Simulation summary

* bare TiN(100), Br atom (bonded to Si, and to Ti of the surface; one of 4 alike) of intact adsorbed SiBr4, coverage 0.86 per nm²: r2SCAN+rVV10 (remark: partly dissociated, with a bond stretched by over 18%; at best metastable, as a reacted form is lower) d(Br–Si) 2.67 angstrom, length of the Br-Ti bond to the substrate 2.60 angstrom, height along the surface normal, measured from the adsorbate-free slab's topmost heavy atom 2.6 angstrom